The initial uptake of (ethylcyclopentadienyl)(pyrrolyl)ruthenium with no inhibitor on a-MoO3 (4.1 OH/nm², model of Mo native oxide) vs. a-SiO2 (4.1 OH/nm²) (under 10 Pa of precursor) was studied in transition-state theory on optB88-vdW//r2SCAN+rVV10 (no better than guessing on published processes) (remark: r2SCAN+rVV10 missed its lab check on sticking probabilities; first steps on ideal surfaces, not a film's selectivity; one patch of a glass that a learned potential made; the limits are for a further step that takes 1 s or no time; the slab has a lower form; this approach missed its lab check on selectivity; uptake on SiO2 is rough; uptake on oxidised Mo is rough), where its lower limit of the base-10 logarithm of the rate of uptake on oxidised Mo relative to that on SiO2 at 250 °C equals 0.0 and its log10 of the oxidized-Mo/SiO2 uptake rate ratio, upper limit, at 250 °C equals 2.4.